HfZr₂VN₄ (Cm), -0.75% uniaxial strain along [100] by HISS => net moment 0.00 μB/atom
Pb₄SnS₂Se₃ (R3̄m), +2% biaxial strain in the (0001) plane by LDA => calculated band gap 0.00 eV
Ca5Ir3S12 (P-62m), +1.6% uniaxial strain along [1-100] by r2SCAN => density of states within about 0.4 eV of the Fermi level 0.652 states/eV per atom, energy relative to the unstrained cell 0.400 meV/atom, uniaxial stress, positive in tension 0.431 GPa
MgLa3O (Pmmm) by PBEsol => volume 26.3 Å³/atom